Formula  Space group  Method  Result
B2CU  Pmma  r2SCAN meta-GGA  modulus of the U atomic spin moment with SO coupling 1.26 μ_B
LaHf2Co9  R-3m  r2SCAN meta-GGA  modulus of the La atomic spin moment with SO coupling 0.22 μ_B; modulus of the Hf atomic spin moment with SO coupling 0.35 μ_B; spin contribution to the total magnetic moment with SOC 11.62 μB per formula unit